First-principles data

Within HISS, NiPbO3 in #148 (remark: doubtful: it relaxed to a cell whose proportions differ from the given one's by over 8%) is found to have a bulk modulus of 26 GPa. PbB2ZrSO5 in P1 was studied in GGA-PBEsol, where its bulk modulus equals 65 GPa. Within GGA-PBEsol, BiSb5WO12 in #1 is found to have a bulk modulus of 39 GPa. HfTaNbC3 in #44 was studied in SevenNet-0 (machine-learned potential), where its bulk modulus equals 295 GPa. Within GGA-PBEsol, Nb2TiSiC4 in #156 is found to have a bulk modulus of 194 GPa. Within GGA-PBEsol, MnCo2In3 in Cmmm is found to have a bulk modulus of 111 GPa. VMoN2 in #58 was studied in PET-MAD-S 1.6 (machine-learned potential), where its bulk modulus equals 294 GPa. LaIrZn in #187 was studied in rev-vdW-DF2, where its bulk modulus equals 96 GPa. Zr6Si2Al in #189 was studied in PET-OMAD-S (machine-learned potential), where its bulk modulus equals 111 GPa. Mg4Bi2O in I4/mmm was studied in HSE, where its bulk modulus equals 60 GPa. Within MACE-MPA-0 (machine-learned potential), ScGa2AlO6 in R-3 is found to have a bulk modulus of 162 GPa. Within PET-MAD-S 1.6 (machine-learned potential), SrAg2GaSn in #44 is found to have a bulk modulus of 56 GPa.